Simulation summary

When LiGaV4O8 (I-4) is calculated with r²SCAN+U, the mean net atomic charge of Li from Bader analysis is 0.90 e, the mean net atomic charge of Ga from Bader analysis is 1.95 e, the mean net atomic charge of V from Bader analysis is 1.92 e and the mean net atomic charge of O from Bader analysis is -1.31 e.